Simulation summary

When MnCd3Se4 (space group P-42m) is calculated with HSE06, the calculated band gap is 1.80 eV.
When CuInO2 (copper indium oxide) (space group No. 166) (using the CuTlO2 cell parameters) is calculated with PBEsol, the calculated band gap is 0.00 eV.
When In2GaAs3 (indium gallium arsenide) (space group No. 156) (using the In2GaP3 cell parameters) is calculated with HSE06, the calculated band gap is 0.92 eV.
When GaSiO3 (space group No. 162) is calculated with DD-RSH-CAM, the calculated band gap is 7.13 eV.
We ran r2SCAN on FrRb2Ag3P2 (francium rubidium silver phosphide) (space group No. 166) and found that its calculated band gap is 1.63 eV.
We ran vdW-DF2 on NbZr2TiN4 (space group Pmm2) and found that its calculated band gap is 0.00 eV.
When BaMgPH (space group P63mc) (-2% biaxial strain in the (0001) plane) is calculated with HSE06, the calculated band gap is 1.77 eV.
When Y2AsTe (space group No. 166) (using the Y2PTe cell parameters) is calculated with optB88-vdW, the calculated band gap is 0.00 eV.
When Sr4NiAu intermetallic (space group No. 123) is calculated with PBEsol, the calculated band gap is 0.00 eV.
When ordered Al2CS0.5Se0.5 (space group No. 82) (applied [100]–[001] shear of +5.4%) is calculated with DD-PBE0, the calculated band gap is 2.23 eV.
When IrSi2 (iridium silicide) (space group No. 64) is calculated with LDA, the calculated band gap is 0.00 eV.
We ran HSE06 on BaNiBr6 (space group R-3m) (remark: doubtful) and found that its calculated band gap is 0.72 eV.
We ran HSE06 on NaInTe2 (sodium indium telluride) (space group No. 115) and found that its calculated band gap is 1.44 eV.
When RhSn2 (space group I4/mcm) (+2% biaxial strain in the (001) plane, other dimensions held) is calculated with HISS, the calculated band gap is 0.00 eV. Experiment gives unstrained RhSn2 (C16, I4/mcm) a band gap of 0 eV (a metal, no gap).
When Ga2O3 (gallium oxide) (space group No. 12) is calculated with r2SCAN, the calculated band gap is 1.87 eV. Experimentally, Ga2O3 (monoclinic, C2/m) has a band gap of 4.9 eV.
We ran WC on CaAuZn2Si (calcium gold zinc silicide) (space group No. 107) (-1.2% strain applied along the [100] axis) and found that its calculated band gap is 0.00 eV.